## β-Ga2O3 (C2/m) with Ta on 8.33% of the Ga sites (3.2×10²¹ cm⁻³), periodic array of neutral dopants, site beside 6 O, at the undoped r2SCAN lattice, no spin-orbit coupling
LAK on r²SCAN geometries results
remark: not checked against measurements; dopant states pin the Fermi level, so the carrier count is an estimate
mean energy of the minority-spin Ta d level in the conduction band (above the valence band edge): 6.17 eV
bottom of the minority-spin Ta d level in the conduction band (above the valence band edge): 5.79 eV
top of the minority-spin Ta d level in the conduction band (above the valence band edge): 6.67 eV
filling of the minority-spin Ta d level in the conduction band: 0.0 %
share on Ta of the minority-spin Ta d level in the conduction band: 64 %